First-principles data

- previously bare (111) facet of bixbyite-phase In2O3 on which O atoms at an areal density of 3.4 nm⁻² have each been replaced with 2 Cl, 1.78 nm² cell: HSE06//r2SCAN+rVV10 (remark: a rebuilt layer, which a real surface needn't reach) highest occupied level of the slab (relative to vacuum) -7.99 eV, lowest unoccupied level of the slab (relative to vacuum) -5.48 eV
- gas-phase reaction Pb(OEt)2 → Pb(OEt) + OEt: a collision-limit estimate on CCSD(T)//PBE0-D3(BJ) (remark: not checked against measurements) log10 of an upper bound on the high-pressure rate constant in s⁻¹ (200 °C) -11.2, log10 of an upper bound on the high-pressure rate constant in s⁻¹ (300 °C) -5.7, log10 of an upper bound on the high-pressure rate constant in s⁻¹ (400 °C) -1.9
- a free-standing (010) film of 6 cation layers cut from monoclinic (P21/c) HfO2, with 1 × (O replaced by 2 F) on each face per 26 Å² cell: HSE06 on r2SCAN+rVV10 geometries (remark: this method missed its lab check; the k-mesh can miss a band edge) ionisation energy (from the bulk band edge, mean of both faces) 9.10 eV
- gas-phase reaction SnH3(NH2) → SnH3 + NH2: a collision-limit estimate on CCSD(T)//PBE0-D3(BJ) (remark: not checked against measurements) log10 of an upper bound on the high-pressure rate constant in s⁻¹ (200 °C) -16.6, log10 of an upper bound on the high-pressure rate constant in s⁻¹ (300 °C) -10.6, log10 of an upper bound on the high-pressure rate constant in s⁻¹ (400 °C) -6.5
- bilayer of α-In2Se3-type Ga2Se3 (fourfold side up) on α-In2Se3-type Ga2Se3 (fourfold side down) midway between AbBcA BaCcB and AbBcA CbAaC stacking, sites lettered from the bottom, anions in capitals: optB86b-vdW (remark: not checked against measurements; sensitive to the choice of valence shells) energy relative to AbBcA BaCcB stacking 18.26 meV per unit cell, interlayer spacing between the facing atomic planes 3.231 Å
- molybdenite (MoS2) in No. 194, Cl_S center, 2H polytype, at the measured lattice, charge +1, atom: Mo with 5 S at 2.39 to 2.40 Å and 1 Cl at 2.47 Å, 2.5 Å from the defect: r2SCAN Bader charge of Mo (ground state) 1.24 e, change in the Bader charge of Mo (from the perfect crystal) 0.00 e
- Ru in P63/mmc, free-standing 0.47 nm thick (10-10) film, 4 atomic layers, both faces Ru-terminated and cut 0.78 Å above the next layer: RPBE on rescaled r2SCAN geometries (remark: not checked against measurements) excess energy over the bulk crystal (0 K) 0.950 eV/atom, excess energy per nominal surface area (0 K) 2.58 J/m²
- gas-phase dissociative ionization e⁻ + WEtF5 → WEtF4⁺ + F + 2 e⁻: ωB97M-V//ωB97X-D3(BJ) (remark: not checked against measurements) thermochemical threshold energy at 0 K 12.47 eV